When rocksalt zirconium nitride [Fm-3m, no. 225] is calculated with DFT (LDA) (remark: without LO-TO splitting), the maximum zone-center phonon frequency (no LO-TO splitting) is 512 cm^-1.
When Hf5C2N3 [R-3m, no. 166] (+1.2% biaxial strain parallel to (0001)) is calculated with DFT-PBE, the a-axis length is 3.282 angstrom, the cell length c is 39.35 angstrom, the ρ is 13.00 g/cm3, the mean nearest-neighbour distance is 2.289 angstrom, the shortest Hf–neighbor distance in the first coordination shell is 2.274 angstrom and the distance from hafnium to the furthest atom in its first coordination sphere is 2.341 angstrom.
When alpha-silicon nitride is calculated with BLYP, the hole effective mass mh* harmonically averaged over directions is 1.422 m_0.
We ran DFT-PBE on SnNiCuIn [Pmm2, no. 25] (same cell size and shape as AgCuNiSn) and found that its DOS within ~0.2 eV of EF is 0.294 states/eV per atom.
When Al2In5N5Sb2 [R3m, no. 160] is calculated with PET-OMat-S (machine-learned potential), the lowest zone-center optical phonon frequency (negative if imaginary) is 13.06 cm^-1.
When GaBiS3 [P21/m, no. 11] (same cell size and shape as BiInS3) is calculated with DFT-PBEsol, the mean nearest-neighbour distance is 2.383 angstrom and the Ga-site bond length averaged over the 6 nearest neighbours is 2.636 angstrom.
When NbNiCuAl [P4mm] is calculated with PET-OMat-S (machine-learned potential), the cell volume per atom is 14 Å3/atom.
We ran WC on BiKO2 [R-3m, no. 166] and found that its E_f is -1.4 eV per atom.